Compound  Case  Theory  Remark  Change in zero-point energy on sublimation [kJ/mol]
sublimation 1/2 In2(C8H18As)2(Et)4(s) → InAsC12H28(g) (C8H18As has SMILES CC(C)(C)[As-]C(C)(C)C)  molecular crystal in the P2/c structure, primitive cell of 2 formula units  rev-vdW-DF2  this method missed its lab check on differences between like compounds  -5.4
sublimation 1/3 Al3(C6H18PSi2)3H6(s) → AlC6H20PSi2(g) (C6H18PSi2 has SMILES C[Si](C)(C)[P-][Si](C)(C)C)  molecular crystal, space group P63  rev-vdW-DF2  this method missed its lab check on differences between like compounds  -6.7
the sublimation 1/2 Cd2(C7H14NS2)4(s) → CdC14H28N2S4(g) (C7H14NS2 has SMILES CC(C)N(C(=S)[S-])C(C)C)  molecular crystal, space group P21/c, 2 formula units per primitive cell  rev-vdW-DF2  this method missed its lab check on differences between like compounds  -2.7
solid Al2Mg(acac)4(OiPr)4  molecular crystal, space group Ccce, 2 formula units per primitive cell  rev-vdW-DF2  this method missed its lab check on differences between like compounds  -4.2
solid C9H19BN2 (SMILES [BH3-]c1n(C(C)C)cc[n+]1C(C)C)  molecular crystal, space group P21/c, 4 formula units per primitive cell  rev-vdW-DF2  this method missed its lab check on differences between like compounds  -5.9
sublimation 1/2 Ag2(thd)2(PEt3)2(s) → AgC17H34O2P(g)  molecular crystal in the P-1 structure, primitive cell of 2 formula units  rev-vdW-DF2  this method missed its lab check on differences between like compounds  -2.2
solid Re(C10H15)(CO)3 (C10H15 has SMILES CC1=C(C)CC(C)=C(C)[CH-]1)  hypothetical molecular crystal built by substitution into the Mn analogue's structure, P21/c, 4 f.u. per primitive cell  rev-vdW-DF2  this method missed its lab check on differences between like compounds  -2.8